Calculated properties

SrMg2Sn2 in I4/mmm, No. 139, [110] axis strained uniaxially by +1.2% by DFT-r2SCAN (remark: without LO-TO splitting) → highest-frequency Γ mode without LO–TO splitting 249 cm^-1
Mg2Cd2HgSeTe4 in Cm, No. 8, biaxially strained by -3% in the (010) plane by DSH → theoretical Eg^dir 1.896 eV